Computed values

The reaction O-H* + Ru(dmbd)(CO)3 → O-Ru(CO)3(dmbd·H)* (Ru(dmbd)(CO)3 = tricarbonyl(2,3-dimethylbutadiene)ruthenium) on OH-terminated amorphous HfO2 (6.7 OH nm⁻²) (in-plane cell area 1.19 nm², pressure of the gas 10 Pa) was studied in transition-state theory on r2SCAN+rVV10 (remark: this method missed its lab check on sticking probabilities; a lower path may exist; one patch of a glass that a learned potential made; with estimated vibrations), where its log10 of the prefactor of the reaction from the adsorbed state in s⁻¹ at 250 °C equals 13.2 and its log10 k_fwd (k_fwd in s⁻¹, adsorbed reactant) at 250 °C equals -3.6. Within r²SCAN, a Ga atom (bonded to 4 O; 3.81 Å from the defect) at interstitial H (charge -1; as a hydroxyl; nearest metals Ga at 2.6 Å, Ga at 2.6 Å, In at 2.8 Å, Ga at 3.1 Å and Ga at 3.1 Å) in amorphous InGaO_x (In/Ga = 1/5) (remark: not checked against measurements; a learned potential made the glass; metals trap two of the electrons, and in HSE06 such forms are almost never as stable as charge +1; without the cell's charged background, about 0.2 eV higher per unit of positive charge; with the core hole its sign may differ) is found to have a ΔEB(Ga 1s, initial state) with respect to the pristine-film Ga average of 0.19 eV and an initial-state ΔBE(Ga 1s) vs. the same atom without the defect of 0.11 eV. A Zn atom (bonded to 4 O; 3.47 Å from the defect) at an O vacancy holding two H (charge 0; as two H on metals; the missing O was bonded to 1 In and 2 Ga; nearest metals Ga at 1.6 Å, In at 2.2 Å, Ga at 2.5 Å, Zn at 2.9 Å and Ga at 3.6 Å) in amorphous InGaZnO4 of low density (5.53 g/cm³) was studied in HSE06 on r2SCAN geometries (remark: such values missed their lab check; a learned potential made the glass), where its QCC C_Q for Zn-67 equals -14.1 MHz. the gas-phase reaction Mn(CO)5 → Mn(CO)4 + CO was studied in a collision-limit estimate on ωB97M-V//PBE0-D3(BJ) (remark: not checked against measurements; a ground state's spin is unsure), where its log10 of an upper bound on the high-pressure rate constant in s⁻¹ at 200 °C equals -0.1, its log10 of an upper bound on the high-pressure rate constant in s⁻¹ at 300 °C equals 3.1 and its log10 of an upper bound on the high-pressure rate constant in s⁻¹ at 400 °C equals 5.3. The model's 3 Al atoms bonded to four O and one Sn in the amorphous Al2O3 in a stack of amorphous Al2O3 on the (001) surface of SnO was studied in PBEsol on HSE06+D3(BJ) geometries (remark: atoms' shifts narrowly missed their lab check; one small model of the interface; the frozen core made Al's shifts 12% off in test molecules), where its mean initial-state Al 2p binding energy shift relative to the average in the amorphous Al2O3 interior equals 0.15 eV, its lowest value of the initial-state Al 2p core-level shift (CLS) with the mean line inside the a-Al2O3 layer taken as zero equals -0.28 eV and its highest initial-state contribution to the aluminum 2p binding-energy shift relative to the mean line inside the a-Al2O3 equals 0.93 eV. the reaction Ir(CH2CHCH2)(CO)3* → Ir(CH2CHCH)(CO)3* + H* on Si-terminated IrSi(011) (axes b < a < c) was studied in harmonic transition-state theory on rev-vdW-DF2 (remark: this method missed its lab check on barriers), where its log10 of the forward rate constant in s⁻¹ at 200 °C equals -2.7, its log10 of the forward rate constant in s⁻¹ at 300 °C equals 0.2, its log10 of the forward rate constant in s⁻¹ at 400 °C equals 2.2, its base-10 logarithm of the per-site reverse rate constant in s⁻¹ at 300 °C and unit coverages equals 1.1 and its log₁₀ of the surface reaction probability per collision from the gas phase at 300 °C equals 0.0. Within scalar-relativistic PBE0, an isolated pair of neutral I and Cs atoms (lowest electronic state found, relative to the separate atoms) (remark: not checked against measurements) is found to have a potential energy of interaction with the atoms 0.8 Å apart of 815.3 eV, a potential energy of interaction with the atoms 0.9 Å apart of 528.7 eV, a potential energy of interaction with the atoms 1 Å apart of 349.4 eV, a potential energy of interaction with the atoms 1.1 Å apart of 238.1 eV, a potential energy of interaction with the atoms 1.2 Å apart of 166.7 eV and a potential energy of interaction with the atoms 1.3 Å apart of 118.8 eV. loss of a C atom from CCCC* to the Si-terminated Mo3Si(110) surface, leaving CCC* + C* was studied in harmonic transition-state theory on RPBE//rev-vdW-DF2, where its log10 of the forward rate constant in s⁻¹ at 200 °C equals -3.6, its log10 of the forward rate constant in s⁻¹ at 300 °C equals -0.6, its log10 of the forward rate constant in s⁻¹ at 400 °C equals 1.6 and its base-10 logarithm of the per-site reverse rate constant in s⁻¹ at 300 °C and unit coverages equals 7.3. The reaction Zn* + F* + SiH4(g) → ZnH* + SiH3F(g) at a top Zn atom (originally bonded to 5 F) on ZnF2 surface with (110) orientation (lateral cell area of 1.65 nm²) was studied in rev-vdW-DF2//r2SCAN+rVV10 (remark: not checked against measurements; a state may be metastable), where its reaction energy for uptake of the ligand equals 0.06 eV. The C-Pt pair (C_i–Pt_Si) in Si (charge -1, spin 1/2, about Cs symmetry, nucleus: Pt with 5 Si at 2.35 to 2.51 Å, part of the defect, 3.47 Å from the atom with the most spin) was studied in PBEsol on HSE06 geometries (remark: transition-metal guests' couplings missed their lab check; another electronic state than HSE06's), where its A_iso(¹⁹⁵Pt) equals 310 MHz and its axial hyperfine parameter b for platinum-195 (defined by A∥ = a + 2b) equals -56.0 MHz. A W atom (in C8H18N2W; bonded to 2 N, and to 2 O of the surface) of the adsorbed product of the step O-H* + O-W(NtBu)2(NMe2)* → (O)2W(NtBu)2* + HNMe2 (earlier: W(NtBu)2(NMe2)2 binds at O-H and loses NMe2 as HNMe2) on amorphous SiO2 with 4.1 OH per nm² (coverage 0.69 per nm²) was studied in PBEsol ΔSCF on r2SCAN+rVV10 geometries (remark: not checked against measurements; one small patch, and a learned potential made the glass; the surface is metastable, as it has a lower form; the product may have lower forms; less sure for a transition metal in a compound), where its core-level W 4f7/2 binding-energy shift (relative to W bonded to 4 N in gaseous W(NtBu)2(NMe2)2) equals 1.39 eV. H2O adsorbed on GaAs(110), with one OH on each top Ga and one H on each top As (coverage 0.74 per nm², intact) was studied in r2SCAN+rVV10 (remark: not checked against measurements; the surface is metastable, as it has a lower form; at best metastable, as a reacted form is lower in r2SCAN+rVV10), where its Ead (negative values indicate attraction to the surface) equals -0.70 eV.